[r²SCAN] Ta2Ga3Al3 (P-4m2): elastic tensor component C11 = 270 GPa, elastic tensor component C12 = 116 GPa, elastic tensor component C13 = 59.1 GPa, elastic tensor component C33 = 301 GPa, elastic tensor component C44 = 102 GPa, elastic tensor component C66 = 145 GPa
[r²SCAN] CaPt3O4 (Pm-3n): elastic tensor component C11 = 291 GPa, elastic tensor component C12 = 166 GPa, elastic tensor component C44 = 56.9 GPa
[r²SCAN] Ba3RhGa3 (C2/m): elastic tensor component C44 = 19.2 GPa, elastic tensor component C55 = 16.3 GPa, elastic tensor component C66 = 7.2 GPa, elastic tensor component C15 = 2.3 GPa, elastic tensor component C25 = 5.1 GPa, elastic tensor component C35 = 2.9 GPa
[r²SCAN] Ni8N (Fm-3m): elastic tensor component C11 = 294 GPa, elastic tensor component C12 = 184 GPa, elastic tensor component C44 = 79.0 GPa
[r²SCAN+rVV10] CaLa3Y2Se6 (C2/m): elastic tensor component C44 = 62.7 GPa, elastic tensor component C55 = 62.4 GPa, elastic tensor component C66 = 42.9 GPa, elastic tensor component C15 = -28.2 GPa, elastic tensor component C25 = 28.9 GPa, elastic tensor component C35 = -0.3 GPa
[r²SCAN] SmPtAs (P63/mmc): elastic tensor component C11 = 228 GPa, elastic tensor component C12 = 131 GPa, elastic tensor component C13 = 67.2 GPa, elastic tensor component C33 = 146 GPa, elastic tensor component C44 = 49.2 GPa
[r²SCAN] MnFe3Te4 (Cm): elastic tensor component C44 = 15.9 GPa, elastic tensor component C55 = 19.5 GPa, elastic tensor component C66 = 11.5 GPa, elastic tensor component C15 = -1.0 GPa, elastic tensor component C25 = 0.4 GPa, elastic tensor component C35 = -1.5 GPa
[r²SCAN] La5Sn2Si (Pbam): elastic tensor component C44 = 34.3 GPa, elastic tensor component C55 = 34.1 GPa, elastic tensor component C66 = 23.3 GPa
[r²SCAN+rVV10] C13H15Cl2NO2 (P-1): elastic tensor component C24 = -0.9 GPa, elastic tensor component C25 = -5.1 GPa, elastic tensor component C26 = -3.9 GPa, elastic tensor component C34 = 1.2 GPa, elastic tensor component C35 = -4.5 GPa, elastic tensor component C36 = -2.7 GPa
[r²SCAN+U] V6O11F (C2): elastic tensor component C44 = 87.7 GPa, elastic tensor component C55 = 120 GPa, elastic tensor component C66 = 87.8 GPa, elastic tensor component C15 = -29.6 GPa, elastic tensor component C25 = 36.8 GPa, elastic tensor component C35 = -40.5 GPa
[r²SCAN] Y2PdZn2 (C2/m): elastic tensor component C44 = 33.8 GPa, elastic tensor component C55 = 25.8 GPa, elastic tensor component C66 = 21.1 GPa, elastic tensor component C15 = 1.1 GPa, elastic tensor component C25 = 7.8 GPa, elastic tensor component C35 = 1.0 GPa
[r²SCAN+U] Cu2V6O15 (P-1): elastic tensor component C45 = 0.0 GPa, elastic tensor component C46 = -1.7 GPa, elastic tensor component C56 = -3.1 GPa